First-principles data

Y2Ni4SnGe3 (space group P-4m2) was studied in r²SCAN, where its C_abs/V of a small sphere in water (400–700 nm) equals 20 μm²/μm³ and its C_abs/V of a small sphere in water (700–1350 nm) equals 7.1 μm²/μm³.